First-principles data

According to DFT (PBEsol), trigonal selenium in P3221 has a lattice constant a of 4.040 angstrom and a lattice constant c of 5.120 angstrom. Experimentally, Se (P3221) has a = 4.35, c = 4.96 Å (A8). At the MS2 level, Rb2AgVS4 in Fddd shows a calculated minimum vertical gap between the valence and conduction bands of 1.74 eV. According to optB86b-vdW, α-dicobalt silicide has a ΔH_f of -0.4 eV atom⁻¹. As measured, it has a formation enthalpy of -27.6 kcal/mol (Co2Si type, orthorhombic). At the HSE06+D3 level, beta-HfB2O5 shows a V/N of 8 Å³/atom.